{"formula": "Hf2NbTi2C5", "sg": "R-3m, No. 166", "xc": "r2SCAN+SOC", "electronic density of states near the Fermi level (within about 0.4 eV) [states/eV per atom]": 0.207}
{"formula": "La2Rh3ZnGe4", "sg": "P-4m2, No. 115", "case": "neutral Ge vacancy (site 3 of 3), supercell size: 30 atoms", "xc": "hybrid DFT (HSE06)", "electronic density of states near the Fermi level (within about 0.4 eV) [states/eV per atom]": 0.466}
{"formula": "Y6Zn5Al", "sg": "Cmmm, No. 65", "case": "neutral Zn vacancy (site 3 of 3), supercell size: 36 atoms", "xc": "HSE12s", "electronic density of states near the Fermi level (within about 0.4 eV) [states/eV per atom]": 0.676}
{"formula": "LaRhPF", "sg": "P4/nmm, No. 129", "case": "neutral La antisite on the Rh site, supercell size: 32 atoms", "xc": "optB88-vdW", "electronic density of states near the Fermi level (within about 0.4 eV) [states/eV per atom]": 0.442}
{"formula": "InB4Sb5", "sg": "Cm", "case": "neutral B vacancy (site 2 of 2), 30-atom cell", "xc": "hybrid DFT (HSE06)", "electronic density of states near the Fermi level (within about 0.4 eV) [states/eV per atom]": 0.173}
{"formula": "AgGa2Se4", "sg": "P-42m", "xc": "r2SCAN+SOC", "electronic density of states near the Fermi level (within about 0.4 eV) [states/eV per atom]": 0.419}
{"formula": "ScRu3Sn2", "sg": "P-3m1, No. 164", "case": "neutral Ru vacancy (next to 6 Ru, 1 Sc and 7 Sn), supercell size: 36 atoms", "xc": "hybrid DFT (HSE06)", "remark": "doubtful", "electronic density of states near the Fermi level (within about 0.4 eV) [states/eV per atom]": 0.225}
{"formula": "Ta6Nb5", "sg": "C2/m, No. 12", "xc": "DFT (r2SCAN)", "electronic density of states near the Fermi level (within about 0.4 eV) [states/eV per atom]": 1.304}
{"formula": "Ti5Se4", "sg": "I4/m, No. 87", "case": "substitutional Cd impurity at the Ti site (7-fold site), on 1 of 15 sublattice sites", "xc": "DFT (r2SCAN)", "electronic density of states near the Fermi level (within about 0.4 eV) [states/eV per atom]": 0.716}
{"formula": "Cu3Au-type MnPt3", "case": "substitutional Pd impurity at the Mn site, on 1 of 8 sublattice sites", "xc": "MS1", "electronic density of states near the Fermi level (within about 0.4 eV) [states/eV per atom]": 0.845, "spin polarization P close to the Fermi level [%]": 14.00, "cell spin magnetic moment [μ_B]": 29.95, "maximum local spin moment [μ_B]": 4.037}
{"formula": "FeGa", "sg": "R-3m, No. 166", "case": "substitutional Ru impurity at the Fe site (site 1 of 3), on 1 of 13 sublattice sites", "xc": "DFT-PBEsol", "electronic density of states near the Fermi level (within about 0.4 eV) [states/eV per atom]": 0.762, "spin polarization P close to the Fermi level [%]": -34.69, "maximum local spin moment [μ_B]": 2.137}
{"formula": "WMoRuNi", "sg": "Pmm2, No. 25", "case": "substitutional Fe impurity at the Mo site, on 1 of 8 sublattice sites", "xc": "MGGAC", "electronic density of states near the Fermi level (within about 0.4 eV) [states/eV per atom]": 0.935}
{"formula": "Au2GaSn2", "sg": "Cmc21", "case": "In substituting for Ga, 1 in 6", "xc": "BEEF-vdW", "electronic density of states near the Fermi level (within about 0.4 eV) [states/eV per atom]": 0.299}
{"formula": "Au4In3Sb", "sg": "I4/mmm", "case": "neutral Au-on-Sb antisite, 32-atom cell", "xc": "r2SCAN+SOC", "remark": "doubtful", "electronic density of states near the Fermi level (within about 0.4 eV) [states/eV per atom]": 0.362}
{"formula": "Pt2Ge", "sg": "P31m, No. 157", "xc": "AM05", "electronic density of states near the Fermi level (within about 0.4 eV) [states/eV per atom]": 0.215}
{"formula": "Yb5Ag3", "sg": "Fmmm, No. 69", "case": "substitutional Ca impurity at the Yb site (9-fold site), on 1 of 20 sublattice sites", "xc": "DFT-PBEsol", "remark": "doubtful", "electronic density of states near the Fermi level (within about 0.4 eV) [states/eV per atom]": 6.513}
{"formula": "gamma-zirconium monohydride", "case": "substitutional Hf impurity at the Zr site, Hf doping level: 25%", "xc": "DFT (r2SCAN)", "electronic density of states near the Fermi level (within about 0.4 eV) [states/eV per atom]": 0.465}
{"formula": "WPt6Cu", "sg": "P4/mmm", "case": "Au substituting for Cu, 1 in 4", "xc": "OFR2", "electronic density of states near the Fermi level (within about 0.4 eV) [states/eV per atom]": 0.732}
{"formula": "Ca3La3Sn4", "sg": "Amm2, No. 38", "xc": "BEEF-vdW", "electronic density of states near the Fermi level (within about 0.4 eV) [states/eV per atom]": 0.658}
{"formula": "Ge3Si11C2", "sg": "P1, No. 1", "xc": "GFN1-xTB (tight binding)", "electronic density of states near the Fermi level (within about 0.4 eV) [states/eV per atom]": 0.127}
{"formula": "HfTaGe", "sg": "I4/mmm", "xc": "DFT (r2SCAN)", "electronic density of states near the Fermi level (within about 0.4 eV) [states/eV per atom]": 0.411}
{"formula": "Zr3Ti3CoSe2", "sg": "P31m, No. 157", "case": "neutral Se vacancy, supercell size: 27 atoms", "xc": "DFT (r2SCAN)", "electronic density of states near the Fermi level (within about 0.4 eV) [states/eV per atom]": 0.891}
{"formula": "CrAu12Ag3", "sg": "P4/mmm, No. 123", "xc": "optB86b-vdW", "electronic density of states near the Fermi level (within about 0.4 eV) [states/eV per atom]": 0.365, "spin polarization P close to the Fermi level [%]": 8.73, "maximum local spin moment [μ_B]": 3.661}
{"formula": "ScPd5Sb", "sg": "P4/mmm, No. 123", "case": "neutral Sc antisite on the Sb site, supercell size: 28 atoms", "xc": "MN15-L", "electronic density of states near the Fermi level (within about 0.4 eV) [states/eV per atom]": 0.245}